Computed values

Calculations on AgIn5Se8 [P-42m] with r2SCAN and r2SCAN+rVV10 yield an optical permittivity ε_opt of 7.34, an ionic permittivity of 3.84, an index of refraction of 2.71, a Δn of 0.011, a reflectance in the transparent region below the gap of 0.212 and an optical polarizability of 64.1 Å³ per formula unit. Calculations on YSn2 [Cmcm] with r2SCAN yield a highest phonon frequency ω_max of 184 cm^-1, a ⟨ωph⟩ of 111 cm^-1, an equivalent Debye temperature for the first phonon frequency moment of 213 K, a widest phononic band gap of 0 cm^-1, a phonon zero-point energy EZP of 20.7 meV atom⁻¹ and a cv at 298 K of 0.223 J/g·K.